Computed values

Calculations on an interstitial phosphorus atom (P_i) in ordered Sc0.125Al0.875N in Cm, No. 8 (alloy with an ordered atomic arrangement) with DFT-HSE06 (remark: a lower state may be missing; this method missed its lab check on levels) yield an E_ZPL (hole capture, initial charge -1) of 3.55 eV, a lattice relaxation energy for hole capture by the -1 charge state of 1.46 eV, an emission peak energy for radiative hole capture in charge state -1 of 2.08 eV and a photoluminescence linewidth at 300 K for recombination of a valence-band hole with the defect in charge state -1 of 0.72 eV.

Calculations on the reaction O-[C3H9Si]* + MoO2Cl2 → O-MoO2Cl* + [C3H9Si]Cl at a full inhibitor layer of chlorotrimethylsilane (bound by SiMe3Cl + H* → SiC3H9* + HCl; 2.7 per nm²), less one molecule per cell, on amorphous Al2O3 with 7.2 OH/nm² (cell footprint 1.11 nm², gas pressure set to 10 Pa) with transition-state theory on optB88-vdW//r2SCAN+rVV10 (remark: not checked against measurements; one patch of a glass that a learned potential made; the slab has a lower form; with estimated vibrations) yield a log10 of the forward rate constant from the adsorbed state (s⁻¹) at 400 °C of 1.8.

With r2SCAN+rVV10, we obtain for anatase-type TiO2 with 2 substitutional W and 1 vacancy, all on the Ti sublattice, per 8-formula-unit cell (lowest-energy configuration found, zero stress, space group P2) (remark: not checked against measurements) an effective coordination number (ECoN) of Ti of 5.6, a Δr_max(Ti) from the ideal site of 0.17 Å and a Δr_max(O) from the ideal site of 0.33 Å.

Calculations on an S atom (bonded to 3 Si of the surface) of adsorbed atomic S on bare CoSi2(111), ending in a Si-Co-Si trilayer (coverage 0.91 per nm²) with r2SCAN on r2SCAN+rVV10 geometries (remark: a bond of the surface opens) yield a Bader atomic charge q(S) in the electronic ground state of -1.18 e, a final-state Bader charge of S, including the core-hole charge of -0.82 e and a Bader electron gain ΔN of the adsorbate in response to core ionization (overestimates the transferred charge) of 0.64.